[RPBE ΔSCF on r²SCAN+rVV10 geometries] bare RuAl(110), surface Ru atom (bonded to H, 6 Al and 4 Ru; level with the adsorbate-free surface's top heavy atom; one of 2 alike) beside reacted H2S (split into S (on Al and Ru) and 2 × H (on Ru)), coverage 1.00 per nm² (remark: its lab check passed, but had no case like this; its calibration, in a metal, may not carry over; other products may be lower): ruthenium 3d5/2 electron binding energy below the Fermi level after calibration against a single experimental peak = 278.68 eV
[RPBE ΔSCF on r²SCAN+rVV10 geometries] Ru(0001), with a quarter layer of O in hcp hollows (2×2), surface Ru atom (bonded to O and 9 Ru, and to C of the adsorbate; 1.0 Å below the adsorbate-free surface's top heavy atom) beside the adsorbed product of the step Ru(EtCp)2 → C14H17Ru* + H* (Ru(EtCp)2 dissociates at a C-H bond of an ethyl's CH3), coverage 0.99 per nm² (remark: its lab check passed, but had no case like this; the product may have lower forms): ruthenium 3d5/2 electron binding energy below the Fermi level after calibration against a single experimental peak = 280.18 eV, ruthenium 3d5/2 core-electron binding energy shift (ΔCEBE) from the same level in the substrate = 0.19 eV